Substitutional Ga on the In site (Ga$_{In}$) (next to 3 As and 1 P) in In$_{2}$Al$_{4}$P$_{3}$As$_{3}$ (P3m1) (on 1 of 8 sublattice sites) was studied in PBEsol, where its theoretical widest gap near the Fermi level equals 1.007 eV and its theoretical gap between filled and empty levels equals 1.007 eV.